Computed values

KNaSe₆At₂ (R3, no. 146) by DFT (r2SCAN) → volume per atom 39.8 Å³/atom